Calculated properties

When Cu12NbO16P3 in P3m1 is calculated with r2SCANh, the calculated band gap with spin-orbit coupling is 1.17 eV, the density is 5.30 g/cm³ and the energy above competing phases is 135 meV/atom.
We ran r2SCAN on the Mg2BaSb2 (10-11) surface in P-3m1 and found that its surface energy is 0.4 J/m2.
We ran HSE06 on Mg(ClO4)2·2H2O in C2/m and found that its calculated least direct gap is 7.86 eV.
We ran r2SCAN+rVV10 on MnP-type FeAs in Pnma and found that its magnetic moment is 0.0 μB/atom.
When B on O's site in antiperovskite Ca3SnO in Pm-3m is calculated with r2SCAN, against HSE06's band edges, the defect's acceptor level, above the valence-band top is 0.16 eV and the defect's deepest level, from the nearer band edge is 0.16 eV.
We ran r2SCAN on xenotime-type LuAsO4 and found that its density is 6.91 g/cm³, its energy above competing phases is -207 meV/atom and its cohesive energy is 5.67 eV/atom.
We ran HSE06 on CuKTe in P6_3/mmc and found that its calculated band gap is 1.6 eV.
We ran a hydrogen-like model (on r2SCAN+rVV10's band mass) on Ge replacing Bi (Ge_Bi) in anti-K2NiF4-type Bi2Ca4O (remark: a hydrogen-like estimate) and found that its defect's deepest level, from the nearer band edge is 0.01 eV and its Ge's acceptor level above the valence-band top is 0.01 eV.